Computed values

Within r2SCAN on HSE06 geometries, S on Si's site next to Sn on Si's site in diamond cubic Si in Fd-3m (charge +1, spin 1/2, about C3v symmetry, nucleus: Si with 4 Si at 2.36 Å, 5.86 Å from the atom with the most spin, mean of 6 alike) (remark: probably depends on the cell's size; the isotropic part lacks core polarization) is found to have an isotropic ²⁹Si hyperfine coupling a of -15.8 MHz and an axial ²⁹Si hyperfine coupling b (A∥ = a + 2b) of -0.52 MHz. Within PBEsol on HSE06 geometries, S on C's site next to a vacancy of Si in 4H-SiC in P63mc (4H polytype, charge +1, spin 3/2, on the hexagonal site of Si and the quasi-cubic site of C, about Cs symmetry, nucleus: Si with 4 C at 1.85 to 1.90 Å, 1.85 Å from the atom with the most spin, mean of 2 alike) (remark: a state with opposed spins is lower; the ground state is unsure; the isotropic part lacks core polarization) is found to have an isotropic ²⁹Si hyperfine coupling a of 8.20 MHz and an axial ²⁹Si hyperfine coupling b (A∥ = a + 2b) of -0.14 MHz.